{"compound": "TiMoNi4Si9", "space_group": "Cm", "system": "neutral Ni vacancy (site 4 of 4), 45-atom cell, from the pure elements", "method": "r²SCAN", "ΔE_f [eV]": 2.46}